Calculated properties

NiFeB$_2$(010) slab [Pmn2$_1$], 10.2 Å film by DFT (PBEsol) (remark: doubtful) -> near-Fermi-level density of states (DOS, window half-width ≈ 0.2 eV) 0.663 states/eV per atom
Ag (silver), (111)-oriented surface, 18.7 Å film by PBE+D3 -> near-Fermi-level density of states (DOS, window half-width ≈ 0.2 eV) 0.272 states/eV per atom
Be$_2$CaGe$_2$(100) slab [P4/nmm], 4.0 Å film by DFT (PBE) (remark: doubtful: the k-mesh, or the interpolation on it, may be too coarse) -> near-Fermi-level density of states (DOS, window half-width ≈ 0.2 eV) 0.380 states/eV per atom
ZnCu$_6$(11$\bar{2}$0) slab [R$\bar{3}$m], 5.1 Å film by DFT (PBEsol) -> near-Fermi-level density of states (DOS, window half-width ≈ 0.2 eV) 0.359 states/eV per atom
W$_3$GeSi$_5$ [Fmm2] by PW91 (remark: doubtful) -> near-Fermi-level density of states (DOS, window half-width ≈ 0.2 eV) 0.095 states/eV per atom
B27 titanium monosilicide by DFT (r2SCAN) -> near-Fermi-level density of states (DOS, window half-width ≈ 0.2 eV) 0.278 states/eV per atom
NiLa$_2$Si$_3$(11$\bar{2}$0) slab [P$\bar{6}$m2], 8.1 Å film by DFT (LDA) -> near-Fermi-level density of states (DOS, window half-width ≈ 0.2 eV) 0.787 states/eV per atom
Nb$_2$TaCN$_2$(010) slab [Immm], 8.8 Å film by vdW-DF-cx -> near-Fermi-level density of states (DOS, window half-width ≈ 0.2 eV) 0.473 states/eV per atom
C54-titanium disilicide(001) slab, 6.4 Å film by AM05 -> near-Fermi-level density of states (DOS, window half-width ≈ 0.2 eV) 0.865 states/eV per atom
Mo$_2$As$_2$O(0001) slab [R$\bar{3}$m], 18.9 Å film by DFT (PBEsol) -> near-Fermi-level density of states (DOS, window half-width ≈ 0.2 eV) 0.831 states/eV per atom
WC-type niobium nitride(11$\bar{2}$0) slab [P$\bar{6}$m2], 8.9 Å film by PW91 -> near-Fermi-level density of states (DOS, window half-width ≈ 0.2 eV) 0.573 states/eV per atom
AlSb (aluminum antimonide) [R$\bar{3}$m], sheet, 1 layer by rev-vdW-DF2 -> near-Fermi-level density of states (DOS, window half-width ≈ 0.2 eV) 0.473 states/eV per atom